First-principles data

crystal	system	theory	remark	result
Mo₃Si-on-Mo₃Si(110) thermal ALD (Si-terminated starting surface, MoF₆ pulse then SiH₂I₂ pulse)	doses: 10 Pa for 2 s then 100 Pa for 10 s, with 5 s purges	a mean-field microkinetic model on RPBE//rev-vdW-DF2 (worse than guessing on published processes)	this model missed its lab check; some by-products' volatility is assumed; saturation is unsure, as dense layers rebuild the surface; self-limited growth, off the film's composition; the amount may depend on the film's assumed reach	net number of Mo atoms deposited per unit area per cycle at 200 °C 6.2 atoms/nm²; net number of Si atoms deposited per unit area per cycle at 200 °C 12 atoms/nm²; net number of Mo atoms deposited per unit area per cycle at 300 °C 7.4 atoms/nm²; net number of Si atoms deposited per unit area per cycle at 300 °C 15 atoms/nm²; net number of Mo atoms deposited per unit area per cycle at 400 °C 6.3 atoms/nm²; net number of Si atoms deposited per unit area per cycle at 400 °C 13 atoms/nm²
Mo growth on Mo(110) by thermal ALD, half-cycle A: Mo(C₆H₆)(CO)₃, half-cycle B: NH₃	doses: 10 Pa for 2 s then 100 Pa for 10 s, with 5 s purges	a mean-field microkinetic model on optB88-vdW//rev-vdW-DF2 (worse than guessing on published processes)	this model missed its lab check; the model has no sink for the precursor's carbon, so any that stays limits growth; no growth of Mo, with solid C favoured; that may be false, as this functional puts deposition too far uphill; not yet steady; the lack of growth may be false, as a ligand can't leave in the model	net number of Mo atoms deposited per unit area per cycle at 100 °C 0.00 atoms/nm²
MoSi₂ thermal ALD with alternating MoOCl₄ and SiH₄ pulses, MoOCl₄ first, on Si-terminated tetragonal MoSi₂(112)	doses: 10 Pa for 2 s then 100 Pa for 10 s, with 5 s purges	a mean-field microkinetic model on optB88-vdW//rev-vdW-DF2 (worse than guessing on published processes)	this model missed its lab check; some by-products' volatility is assumed; saturation is unsure, as dense layers rebuild the surface; no growth of MoSi2, with solid SiO2 favoured; that may be false, as this functional puts deposition too far uphill	net number of Mo atoms deposited per unit area per cycle at 100 °C 0.00 atoms/nm²; net number of Si atoms deposited per unit area per cycle at 100 °C 0.00 atoms/nm²; net number of Mo atoms deposited per unit area per cycle at 200 °C 0.00 atoms/nm²; net number of Si atoms deposited per unit area per cycle at 200 °C 0.00 atoms/nm²; net number of Mo atoms deposited per unit area per cycle at 300 °C 0.00 atoms/nm²; net number of Si atoms deposited per unit area per cycle at 300 °C 0.00 atoms/nm²